DFT results

amorphous Ga-Zn oxide (Ga:Zn = 5:1), Ga atom (with a share of the trapped electrons; neighbours O at 1.87, 1.97 and 2.02 Å; nearest metal Ga at 2.54 Å; 1.38 Å from the defect) at an O vacancy holding one H (charge -1; as H on metal; the missing O was bonded to 2 Ga and 1 Zn; nearest metals Ga at 1.4 Å, Ga at 1.8 Å, Zn at 2.8 Å, Ga at 3.2 Å and Ga at 3.3 Å) by DFT (r2SCAN) (remark: a learned potential made the glass; metals trap two of the electrons) -> gain of s electrons in the atom's sphere (relative to the same atom without the defect) 0.12